First-principles data

1. K3InBr4 (potassium indium bromide) (No. 221): hybrid DFT (HSE06) theoretical E_gap 2.66 eV
2. RbAlSe2 (rubidium aluminum selenide) (No. 122): DD-r2SCANH with spin-orbit coupling theoretical E_gap 4.57 eV
3. UBN (Cmcm): DFT-PBE theoretical E_gap 0.00 eV
4. O4Pb2Te (No. 12): DFT-PBE theoretical E_gap 2.45 eV
5. BaBiF6 (P-1): hybrid DFT (HSE06) theoretical E_gap 2.51 eV
6. Ca2MgP2 (calcium magnesium phosphide) (No. 26): hybrid DFT (HSE06) theoretical E_gap 1.99 eV
7. Br2Pt6S5 (No. 38): HSE06+D3 theoretical E_gap 1.80 eV
8. FO4PTe (No. 85): hybrid DFT (HSE06) theoretical E_gap 5.84 eV